formula  symmetry  theory  result
K2Mg3GeP4  #21  GGA-PBEsol  polycrystalline shear modulus in the Voigt-Reuss-Hill approximation 13.25 GPa; isotropic Young's modulus in the Voigt–Reuss–Hill (VRH) scheme 33.95 GPa; Γ-point frequency of the computational cell's topmost phonon branch 375.7 1/cm; VRH Poisson's ratio 0.281; polycrystalline longitudinal sound velocity 4.263 km s⁻¹; shear sound speed (polycrystalline) 2.351 km s⁻¹
Au-Cu-Sn compound AuCu4Sn3  #25  HISS+SOC  atomic volume 18.2 Å³/atom